Task: estimate the PBEsol ΔSCF on r²SCAN+rVV10 geometries result for an N atom (in C4H13N2OTi; bonded to 2 C and Ti; one of 2 alike) of the adsorbed product of the step O-Ti(NMe2)3* + OH → O-Ti(NMe2)2(OH)* + NMe2 (earlier: Ti(NMe2)4 binds at O-H and loses NMe2 as HNMe2) on surface-hydroxylated anatase TiO2(001) (4.7 OH_t/nm²) (at a coverage of 0.78/nm²) (remark: not checked against measurements; the real surface's full reconstruction is left out; the product may have lower forms).
Answer: core-level N 1s binding-energy shift (relative to N bonded to 2 C and Ti in gaseous Ti(NMe2)4) 0.01 eV

Task: estimate the r²SCAN+rVV10 result for one He atom in TiSi2O6 in the amorphous state (static geometry at the minimum-energy site of one simulation cell, centre 3.04 Å from the closest atom of the guest-free glass, closest contact He···O = 3.03 Å) (remark: a learned potential made the glass).
Answer: Bader charge of He -0.01 e, largest displacement of an atom of the glass 0.08 Å and strain energy of the glass 0.00 eV

Task: estimate the LDA result for Eu-substituted Pbca HfO2 (antipolar orthorhombic), Eu/(all cations) = 18.8%, compensating O vacancy site fraction = 4.69% (fully relaxed, single Hf26Eu6O61 SQS) (remark: not checked against measurements; a more distorted form of the stress-free antipolar phase is lower).
Answer: shortest edge of the pseudocubic cell 5.061 Å, middle edge of the pseudocubic cell 5.089 Å and longest edge of the pseudocubic cell 5.180 Å

Q: What does r²SCAN give for the (Ge_Y + H_i) complex in C-type yttrium oxide (charge 0, C1 symmetry, local vibrational mode: the highest of 3, mainly a stretch of O-H)?
A: The share of the mode's kinetic energy (on the defect's H) is 0.94, the share of the mode's kinetic energy (on an O 1.00 Å from the defect's H) is 0.06 and the angle of the motion from a ⟨111⟩ direction (for the defect's H) is 4 degrees.

Task: estimate the PBE0-D3(BJ)/SMD//B3LYP-D4 with no outer waters result for the aqueous conversion of [Ge(C6H5O)(OH)3(H2O)] (trigonal bipyramidal, singlet, ligand bound by 1 phenolic O) to [Ge(C6H5O)(OH)3] (tetrahedral, singlet, ligand bound by 1 phenolic O) (balanced by liquid water; ligand, in any protonation state: phenolate) (remark: not checked against measurements).
Answer: standard Gibbs energy change at 25 °C -21.1 kJ/mol

Q: What does optB88-vdW//rev-vdW-DF2 give for Co(iPr-amd)2 adsorbed on Si-terminated CoSi2(111) precovered with 6.1 Co per nm² (1.49 nm² cell, iPr-amd: N,N'-diisopropylacetamidinate) (remark: the same calculation in rev-vdW-DF2 missed its lab check on clean surfaces; the program warned about an electronic state; it binds differently on the clean surface)?
A: The change in adsorption energy from the clean surface (positive if weaker) is -1.21 eV.

Task: estimate the r²SCAN with semicore states result for an O atom (bonded to 2 Ga and 1 Zn at 1.84 to 2.01 Å) in amorphous mixed oxide of indium, gallium and zinc in the atomic proportions 1:3:6 (non-defective cell, melt-quench realization 5) (remark: such values missed their lab check; a learned potential made the glass).
Answer: quadrupole coupling C_Q of ¹⁷O 5.43 MHz

Task: estimate the ωB97M-V/SMD//B3LYP-D4 result for NH3-mediated water attack that cleaves the Si–O bond of Si(CH3)2(OH)-OSi(OH)3 (a molecular model of a low-κ organosilicate) in aqueous solution (3 additional explicit H₂O, etchant at 1 mol L⁻¹, associative reaction path) (remark: this method missed its lab check; in ωB97M-V/SMD it lies below a neighboring minimum, so is no barrier from that side).
Answer: Gibbs energy of the first transition state relative to the separated reactants (Si-O forms and H transfer, 25 °C) 68.4 kJ/mol

Task: estimate the PBEsol result for silicon atoms randomly occupying lanthanum lattice sites in tetragonal LaSi2 (lanthanum disilicide) (space group I4_1/amd) (concentration 19% on the lanthanum sublattice, 6.2 per 100 sites overall) (remark: many defects may have changed form on relaxing; not fully relaxed).
Answer: density 4.68 g/cm³ and volume change from the perfect crystal with as many sites (uncertain by 0.5 points or more) -2.0 %

Task: estimate the rev-vdW-DF2 result for Ti(N(CH3)2)2Cl2 adsorbed on Al-terminated γ-TiAl(110) precovered with 19.0 Ti per nm² (in-plane cell area 1.37 nm²) (remark: the surface itself rearranges; the layer rearranges into a lower form than its reference; an adsorbed state may be short-lived; it may split as it lands).
Answer: shortest bond from adsorbate Ti to surface Ti 2.72 Å, shortest bond from adsorbate C to surface Ti 2.43 Å, shortest bond from adsorbate H to surface Ti 2.10 Å, shortest bond from adsorbate N to surface Ti 2.15 Å, shortest bond from adsorbate Cl to surface Ti 2.44 Å and Ti-N bond length within the adsorbate 2.41 Å

Q: What does HSE06 give for Ti_Hf in ferroelectric orthorhombic hafnium oxide (charge +1, spin 1/2, about C1 symmetry, nucleus: O with 2 Hf at 2.13 to 2.26 Å, 1 Ti at 2.14 Å and 1 O at 2.29 Å, with the most spin) (remark: a lower, rearranged state exists; the electron may be partly the host's own)?
A: The isotropic ¹⁷O hyperfine coupling a is -58.7 MHz, the axial ¹⁷O hyperfine coupling b (A∥ = a + 2b) is -93.1 MHz, the quadrupole coupling eQVzz/h of ¹⁷O is -9.13 MHz, the field-gradient asymmetry η is 0.06, the net spin on the atom (in its Voronoi cell) is 0.595 electrons and the net s spin on the atom (in its PAW sphere) is 0.011 electrons.

Task: estimate the LAK on r²SCAN geometries result for an O atom (bonded to 1 Ga and 2 Zn; 3.07 Å from the defect) at interstitial H (charge -1; as H on metal; nearest metals Ga at 1.6 Å, Zn at 2.9 Å, Zn at 3.1 Å, Ga at 3.2 Å and Zn at 3.4 Å) in amorphous gallium zinc oxide with an atomic Ga:Zn ratio of 1:2 (remark: such values missed their lab check; a learned potential made the glass; usually not the lowest form at this charge).
Answer: quadrupole coupling C_Q of ¹⁷O 3.99 MHz

Task: estimate the transition-state theory on PBEsol with r²SCAN+rVV10's prefactor result for the Co monomer on Ta(110) with a quarter of the first-layer atoms replaced by Ga (remark: not checked against measurements; the added element's arrangement is assumed; the prefactor is assumed, and may be tenfold off).
Answer: rate per path of exchange with a surface atom (25 °C) 2600 s⁻¹, rate per path of exchange with a surface atom (100 °C) 200000 s⁻¹, rate per path of exchange with a surface atom (250 °C) 2.9e+07 s⁻¹ and rate per path of exchange with a surface atom (400 °C) 4.6e+08 s⁻¹

Task: estimate the DD-PBE0 result for H interstitial in amorphous In-Hf-O (In:Hf = 5:1) (155-atom cell, configuration 4) (remark: a learned potential made the glass; the activation energy is too high, to judge by measurements on In-Ga-Zn oxides).
Answer: long-range migration barrier from the deepest site (charge +1) 1.37 eV

Q: What does HSE06 give for an added S atom (bonded to 1 Si at 2.03 Å; 1.8 Å into the amorphous SiO2 from the Si0.75Ge0.25/SiO2 interface at the channel's lower face) at a Si dangling bond (backed by two Ge and one O) with added S (charge -1; 0.9 Å into the amorphous SiO2 from the Si0.75Ge0.25/SiO2 interface at the channel's lower face) in a stack of HfO2/SiO2 on Si0.75Ge0.25(001) strained to Si (remark: one small model of the interface; the alloy is an ordered stand-in)?
A: The intrinsic-atomic-orbital (IAO) charge of S (ground state) is -0.66 e.

Task: estimate the r²SCAN result for a Ga atom (bonded to 4 O; 3.31 Å from the defect) at an O vacancy holding one H (charge -1; as H on metal; the missing O was bonded to 3 In; nearest metals In at 1.9 Å, In at 2.0 Å, In at 2.4 Å, In at 3.0 Å and Ga at 3.5 Å) in amorphous mixed oxide of indium, gallium and zinc in the atomic proportions 3:2:1 (remark: such values missed their lab check; a learned potential made the glass; metals trap two of the electrons, and in HSE06 such forms are almost never as stable as charge +1).
Answer: quadrupole coupling C_Q of ⁷¹Ga 18.0 MHz and field-gradient asymmetry η 0.52

Task: estimate the r²SCAN+rVV10 on rev-vdW-DF2 geometries result for an ordered monolayer of the thiol C4H10S (R-SH → RS* + H*, R = butyl, H* on a surface anion) on uncoated hexagonal La2O3 (0001) (molecules packed at 2.99 per nm², 2 to a cell) (remark: not checked against measurements; includes a rearrangement of the surface).
Answer: reaction energy per molecule (from the uncoated surface and the gas, negative if favourable) -1.60 eV

Task: estimate the rev-vdW-DF2 result for CH3CH(CH3)OH* on Ru(0001) bearing 3.1 pre-adsorbed N,N′-dimethylacetamidinate (Me-amd) ligands per nm² (1.59 nm² cell, Me-amd: N,N'-dimethylacetamidinate) (remark: this method missed its lab check on clean surfaces; the clean surface's cell may differ in width; it binds differently on the clean surface).
Answer: change in adsorption energy from the clean surface (positive if weaker) 0.52 eV

Q: What does CCSD(T)//ωB97X-D3(BJ) give for gaseous TiF4(OH2) (name: aquatetrafluorotitanium) (remark: not checked against measurements; a large triples correction)?
A: The anion vertical detachment energy (the anion is in loosely held pieces) is 3.19 eV.

Task: estimate the HSEsol result for the (Mg_Si + P_Si) complex in α-quartz silica (space group P3_221) (ground-state structure at each charge state q) (remark: its two charges lie on unlike sites or axes; not checked against measurements).
Answer: transition level above valence band (0/-1) 2.14 eV, pressure coefficient of the transition level's height above the valence band (0/-1) 16 meV/GPa and pressure coefficient of the transition level's depth below the conduction band (0/-1) 88 meV/GPa

Task: estimate the binary-encounter-Bethe (BEB) theory on G0W0 levels//ωB97X-D3(BJ) result for gaseous CaI (name: calcium monoiodide) (remark: not checked against measurements).
Answer: total electron-impact ionization cross section at 50 eV 11.3 Å², total electron-impact ionization cross section at 70 eV 10.4 Å², total electron-impact ionization cross section at 100 eV 9.05 Å², total electron-impact ionization cross section at 200 eV 6.17 Å², total electron-impact ionization cross section at 500 eV 3.23 Å² and total electron-impact ionization cross section at 1000 eV 1.87 Å²

Task: estimate the ωB97M-V//ωB97X-D3(BJ) result for the gas-phase ion-pair formation e⁻ + WCl5(OtBu) → WCl4(OtBu)⁺ + Cl⁻ + e⁻ (remark: not checked against measurements).
Answer: thermochemical threshold energy at 0 K 6.46 eV

Task: estimate the harmonic transition-state theory on optB88-vdW//rev-vdW-DF2 result for the dissociation Si2H6* → SiH3SiH2* + H* on the mixed Ru/Si-terminated RuSi(110) surface (CsCl structure) precovered with 6.2 CO per nm² (in-plane cell area 0.97 nm²) (remark: the same calculation in rev-vdW-DF2 missed its lab check on clean surfaces' barriers; an adsorbate has partly split; an adsorbed state may be short-lived; it may split as it lands; the saddle has no imaginary mode on a rigid slab).
Answer: log10 of the forward rate constant in s⁻¹ (200 °C) 13.0, log10 of the forward rate constant in s⁻¹ (300 °C) 13.1 and log10 of the forward rate constant in s⁻¹ (400 °C) 13.1

Q: What does LAK on r²SCAN geometries give for an In atom (bonded to 5 O at 2.00 to 2.25 Å) in amorphous mixed oxide of indium, gallium and zinc in the atomic proportions 3:1:1 (non-defective cell, melt-quench realization 7) (remark: such values missed their lab check, which had only other elements; a learned potential made the glass)?
A: The quadrupole coupling C_Q of ¹¹⁵In is -236 MHz.